First-principles data

* Zn$_{5}$Fe$_{4}$ (space group I4/mmm): r2SCAN volume 13 Å³/atom
* AuBaO$_{2}$ (space group C2/m), (001) surface: r2SCAN surface energy 0.7 J/m2
* Cu2BeSnTe4 (space group I-4): r2SCAN net magnetic moment 0.0 μB/atom
* CdSr$_{3}$S$_{4}$ (space group Pmmm): r2SCAN volume 26 Å³/atom
* RbCu2S3 (space group Cmcm): r2SCAN bulk modulus 33 GPa
* MgFeCr4O8 (space group F-43m): DFT (HSE06) band gap of the HSE06 run from which G0W0 starts 2.85 eV
* SnTe5 (space group P2/m): PBEsol shear modulus 12 GPa, Young's modulus 33 GPa
* Mn3GeO6 (space group R3): r2SCAN+U net magnetic moment 0.3 μB/atom
* juangodoyite Na$_{2}$CuC$_{2}$O$_{6}$: HSE06 calculated least direct gap 4.33 eV
* LiBH3 (space group C2/m): HSE06 calculated least direct gap 6.53 eV
* Mn$_{3}$GeC (space group Pm$\bar{3}$m): PBEsol+DMFT at 600 K with a fixed double counting magnetic ions' share of the states at the poorer edge of the gap by DMFT, taken as 0 if there is no gap or a wide band sets it 0.00 %, mean lasting moment of the Mn atoms by DMFT 2.58 μB
* trigonal tellurium: AFQMC on cohesion (with the RPA's size correction) cohesive energy by AFQMC 2.359 eV per atom, share of the cohesive energy that comes from correlation 95 %; vs lab value: cohesive energy = 46 kcal/mol (0 K)
* β-divanadium nitride (space group P$\bar{3}$1m): r2SCAN density 6.21 g/cm³, energy above competing phases -119 meV/atom, cohesive energy 5.80 eV/atom, states at Fermi level 0.51 per eV per atom; vs lab value: density = 5.99 g/cm³ (hexagonal, theoretical density)
* Nb$_{6}$Mn$_{3}$O$_{11}$ (space group P$\bar{3}$m1), start: r²SCAN: G₀W₀@r2SCAN band gap by G0W0 from r2SCAN 1.15 eV, least direct gap within one spin by G0W0 from r2SCAN 1.52 eV, splitting of the conduction edge between the spins by G0W0 from r2SCAN 0.00 eV, splitting of the valence edge between the spins by G0W0 from r2SCAN 0.00 eV
* KSrBr3 (space group R-3): r2SCAN+rVV10 density 3.19 g/cm³, energy above competing phases 47 meV/atom, cohesive energy 3.68 eV/atom
* RhCeGe (space group Pnma): r2SCAN bulk modulus 101 GPa
* Ga$_{8}$As$_{7}$N (space group F$\bar{4}$3m): r2SCAN shear modulus 47 GPa, Young's modulus 117 GPa
* high-barium disilicate: r2SCAN shear modulus 35 GPa, Young's modulus 86 GPa
* TlLiS (space group P4/nmm): r2SCAN volume 22 Å³/atom
* cubic Laves phase BiAu$_{2}$: r2SCAN bulk modulus 111 GPa
* Co$_{5}$SiB$_{2}$ (space group I4/mcm): r2SCAN shear modulus 103 GPa, Young's modulus 271 GPa
* angelellite (Fe$_{4}$O$_{11}$As$_{2}$): r2SCANh calculated band gap 2.8 eV
* Cr$_{3}$SeI$_{4}$Cl$_{3}$ (space group P3m1): r2SCAN+rVV10 shear modulus 11 GPa, Young's modulus 29 GPa
* cubic germanium(II) telluride (space group Fm$\bar{3}$m): r2SCAN density 6.23 g/cm³, energy above competing phases 70 meV/atom, cohesive energy 3.07 eV/atom; vs lab value: density = 6.19 g/cm³ (β, cubic); GeTe (R3m): cohesive energy = 589 kJ/mol (heats of formation)